Computed values

formula	system	method	ionization energy [eV]
AuBr	sheet	revPBE+D3(BJ)	5.21